Computed values

## substitutional Zr at a lattice site 0.7 Å below the stepped Mo(321) surface
rev-vdW-DF2 results
Zr height above the topmost atoms of the clean surface: -0.40 Å
off-center displacement of Zr: 0.35 Å
d_min(Zr–Mo): 2.78 Å
Bader net atomic charge Q(Zr): 0.98 e
maximum host-atom displacement Δr_max: 0.14 Å

## an O vacancy holding one H in amorphous Ga-Sn-Zn oxide (Ga:Sn:Zn = 1:2:4)
HISS results
remark: a learned potential made the glass; not checked against measurements; leaves out levels buried in the valence band; some of its traps are shallow in r2SCAN, and may ionise in a larger cell
σ of the occupied KS defect level over sites, charge -1: 0.35 eV

## HfZrO4 (Pc), (Sc_Hf + Ti_Hf) complex, polar o-phase, (001) planes stacked Hf/Zr/Hf/Zr, q = -1
r2SCAN results
O Bader charge (one atom, 2.9 Å from the defect center): -1.36 e
O Bader charge (one atom, 3.0 Å from the defect center): -1.33 e
O Bader charge (one atom, 3.1 Å from the defect center): -1.28 e
Zr Bader charge (one atom, 3.3 Å from the defect center): 2.66 e
O Bader charge (one atom, 3.7 Å from the defect center): -1.31 e
O Bader charge (one atom, 3.8 Å from the defect center): -1.33 e

## Ru (P63/mmc), B-N interstitial pair, supercell of 96 sites, d(B–N) = 4.30 Å, no host neighbors in common, CN(B–Ru) = 6, CN(N–Ru) = 6
r2SCAN results
remark: not checked against measurements; may not be converged with the cell's size; may not be converged with the k-mesh
pair binding energy (positive when binding is favorable): 0.029 eV

## H-covered Si(111), reaction Ga(CH3)3(g) + H* → Ga(CH3)2* + CH4(g) (exchange with a surface group; the two bonds swap partners) at a surface Si atom, 1.15 nm² cell
rev-vdW-DF2//r2SCAN+rVV10 results
remark: not checked against measurements
adsorption energy of the reactant before it reacts (negative values mean binding): -0.38 eV
reaction energy after desorption of the gaseous product, relative to the separated reactants: -0.93 eV
E_rxn with the gaseous product still adsorbed, relative to the separated reactants: -1.04 eV
desorption energy of the gaseous product: 0.11 eV

## a-InGaZnO4 model prepared by cooling at 3 K/ps, In atom (bonded to 7 O; 3.97 Å from the defect) at an O vacancy holding one H (charge +1; as H on metal; the missing O was bonded to 2 In and 2 Zn; nearest metals Zn at 1.9 Å, In at 2.0 Å, Zn at 2.3 Å, In at 2.4 Å and Ga at 3.4 Å)
r2SCAN results
remark: such values missed their lab check, which had only other elements; a learned potential made the glass
¹¹⁵In quadrupolar coupling constant C_Q: -192 MHz
quadrupolar asymmetry parameter ηQ: 0.58

## amorphous 2:3:1 indium-gallium-zinc oxide, Ga atom (with a share of the trapped electrons; neighbours O at 1.87, 1.89 and 1.90 Å; nearest metal Ga at 2.60 Å; 1.55 Å from the defect) at an O vacancy with one H 2.1 Å away (charge -1; as H on metal; the missing O was bonded to 1 In and 2 Ga; the metals nearest to the vacant site are Ga at 1.6 Å, Ga at 1.6 Å, In at 2.3 Å, Ga at 3.5 Å and Ga at 3.8 Å)
HSE06 ΔSCF on r2SCAN geometries results
remark: not checked against measurements; a learned potential made the glass; metals trap two of the electrons, and in HSE06 such forms are almost never as stable as charge +1; without the cell's charged background, about 0.2 eV higher per unit of positive charge
ΔEB(Ga 2p) with respect to the pristine-film Ga average: -0.45 eV

## amorphous 1:4:1 indium-gallium-zinc oxide, Ga atom (neighbours O at 1.81, 1.82, 1.86 and 1.89 Å; nearest metal Zn at 2.92 Å; 2.44 Å from the defect) at interstitial H (charge +1; as a hydroxyl; nearest metals Ga at 2.4 Å, In at 2.7 Å, Ga at 3.0 Å, Zn at 3.1 Å and Ga at 3.4 Å)
r2SCAN results
remark: not checked against measurements; a learned potential made the glass; without the cell's charged background, about 0.2 eV higher per unit of positive charge; with the core hole its sign may differ
ΔEB(Ga 1s, initial state) with respect to the pristine-film Ga average: 0.04 eV
initial-state gallium 1s core-electron binding energy minus that of the same atom without the defect: 0.57 eV

## bilayer of GaSe-type GaInS2 (S-Ga-In-S from the bottom) on SnS2 in AbC AbbA stacking, site letters run upward, cations lowercase and anions uppercase, layers constrained to equal in-plane lattice constants
LDA results
remark: not checked against measurements
computed band gap: 0.86 eV

## diffusion of B interstitials along the Σ5 (210) symmetric tilt boundary with [001] tilt axis in CsCl-type NiAl
PBEsol results
remark: not checked against measurements
E_segr vs the same defect in bulk NiAl (<0 = bound): -3.13 eV

## TaF5 on Si-terminated TaSi2(10-12) with 3.9 preadsorbed N(CH3)2 per nm², 1.53 nm² surface supercell
rev-vdW-DF2 results
remark: this method missed its lab check on clean surfaces
Ead (negative = bound): -0.33 eV

## H3PO4-assisted hydrolysis of the Si–H bond in SiF3-H in aqueous solution, associative attack at 1 molar etchant, with 3 more water molecules included explicitly
ωB97M-V/SMD//B3LYP-D4 results
remark: this method missed its lab check; the change with temperature is unreliable
largest free energy barrier at 80 °C measured from the reactants or any preceding minimum: 82.5 kJ mol⁻¹
log10 of the per-bond transition state theory rate in s⁻¹ at 80 °C in 1 M etchant: 0.7
largest free energy barrier at 160 °C measured from the reactants or any preceding minimum: 96.7 kJ mol⁻¹
log10 of the per-bond transition state theory rate in s⁻¹ at 160 °C in 1 M etchant: 1.3

## atomistic model 2 of the all-amorphous SiO2-on-InGaZnO4 stack, Si atom (bonded to 4 O at 1.58 to 1.77 Å; 3.1 Å from the defect's centre; 5.5 Å into the amorphous SiO2 from the interface) at an O vacancy with added H (charge +3; 4.6 Å into the amorphous SiO2 from the interface) in a stack
r2SCAN ΔSCF on HSE06 geometries results
remark: atoms' shifts narrowly missed their lab check; one small model of the interface; includes a wider rearrangement of the stack; atoms move off their sites; the passivant doesn't stay bonded at the defect; the frozen core made Si's shifts 12% too large in test molecules
Si 2p CLS vs. the same atom with the defect absent: 2.42 eV

## zinc-blende-type GaN alloyed with Li and Si at cation fractions of 8.33% and 16.7%, respectively, fully relaxed Ga36Si8Li4N48 supercell, one special quasi-random structure
LDA results
remark: not checked against measurements
a lattice parameter: 4.402 Å

## CH3OH* + F* → CH3O* + HF* over Ir(211) at an F precoverage of 12.8 per nm², 1.09 nm² surface supercell
optB88-vdW//rev-vdW-DF2 results
remark: not checked against measurements; the layer rearranges into a higher form than its reference, and a lower one may exist; an adsorbed state may be short-lived
reaction energy E_rxn, non-interacting separate adsorbates: 0.73 eV

## m-WO3(001)-supported Co_4 cluster (bare support), lowest-energy geometry found, no chemical reaction with the support
r2SCAN+rVV10 results
remark: this method missed its lab check; may include a change of the surface itself; an atom lies within the surface; includes the cost of raising sunken adatoms to the surface
binding energy per atom relative to isolated adatoms (positive = bound): -0.60 eV
ΔE for detaching one adatom to infinite separation on the surface: -0.75 eV